First-principles data

- B2 YIr (space group #221): PET-OMAD-S (machine-learned potential) (remark: without LO-TO splitting) top optical phonon 152 cm-1
- TaNbC2 (space group P-4m2): PBE (remark: without LO-TO splitting) top optical phonon 703 cm-1